Simulation summary

CHGNet 0.3.0 (machine-learned potential) run on BaSrTi2O6 (Fm-3m) (remark: doubtful: the cell and its end members may not have kept one structure) finished: ΔE_mix vs. I4/mcm SrTiO3 and I4/mcm BaTiO3 = 2.334 meV per atom